Simulation summary

We ran PBEsol on Sn at the Σ3 (112)[1-10] symmetric tilt grain boundary in bcc Mo (one solute atom per 0.73 nm²) (remark: the same calculation in r2SCAN missed its lab check) and found that its solute segregation energy to the lowest-energy site from a substitutional site in bulk Mo (negative if bound) is -0.24 eV.